First-principles data

amorphous HfO2 with 6.7 F per nm², Al atom (bonded to 3 C, and to O of the surface) of intact adsorbed AlEt3, coverage 0.84 per nm² / r²SCAN+rVV10 (remark: one small patch, and a learned potential made the glass; the surface is metastable, as it has a lower form) / shortest bond length Al-C 1.96 Å / longest bond length Al-C 2.05 Å / bond length Al-O (to the surface) 1.89 Å / height above the adsorbate-free surface's top heavy atom -1.2 Å